| Formula | Space group | Functional | Colour CIELAB (L*) | Colour CIELAB (a*) | Colour CIELAB (b*) | Colour CIELAB (C*) |
|---|---|---|---|---|---|---|
| N3 Nb1 Zr3 | Cmcm | DFT (r2SCAN) | 78 | 0.00 | 3 | 3 |